Simulation summary

| Crystal | Space group | Theory | Bulk modulus B0 [GPa] |
|---|---|---|---|
| AuPd2Sn | P4/mmm | PBEsol | 167 |
| TaPtAl | Imma | PET-OMat-S (machine-learned potential) | 200 |
| InAlS3 | R32 | PET-OMAD-S (machine-learned potential) | 89 |
| Sr2Zn4AlInSi2 | C2 | MACE-MPA-0 (machine-learned potential) | 55 |